When alpha-Y2Si2O7 in P-1 is calculated with r2SCAN, the magnetic moment is 0.00 μB/atom. We ran r2SCAN on Sr2Ge in Fm-3m and found that its magnetic moment is 0.00 μB/atom. We ran r2SCAN on Zr5AlSi2N in Cmcm and found that its magnetic moment is 0.00 μB/atom. We ran rev-vdW-DF2 on As in Pm-3m and found that its magnetic moment is 0.00 μB/atom. When Mg4P6N12S in I-43m is calculated with r2SCAN, the magnetic moment is 0.00 μB/atom. When PdBa2 in P4_2/mnm is calculated with PBEsol, the magnetic moment is 0.00 μB/atom. We ran HSE06 on SnIn2HgP4 in I-4 and found that its magnetic moment is 0.00 μB/atom. We ran PBE0 on HfO2 in Pc and found that its magnetic moment is 0.00 μB/atom.